Simulation summary

At the GGA-PBEsol level, Al5NiAgRh [P3m1, trigonal] shows an electronic density of states near the Fermi level (within about 0.2 eV) of 0.239 states/eV per atom.
According to r²SCAN, L10 RhTi (biaxial ε∥ = +1%, (001) plane) (remark: doubtful) has an energy relative to the unstrained structure of 1.834 meV atom⁻¹.